Compound; Symmetry; System; Theory; Remark; Result
SrIrIn2Ga2; Pmma; -; GGA-PBEsol; without LO-TO splitting; highest optical phonon frequency at Γ 317 cm^-1
W3Ta2MoAl2; Pm; -; HSE06 hybrid DFT; -; formation energy -0.18 eV atom⁻¹
RuNi3SiGe; Pm; -; GGA-PBEsol; -; volume per atom 11.8 Å³ per atom
SnSb3; R-3m; substitutional Pb on the Sb site (PbSb), 1 in 24; HSE06 hybrid DFT; -; near-Fermi-level density of states (DOS, window half-width ≈ 0.4 eV) 0.298 states/eV per atom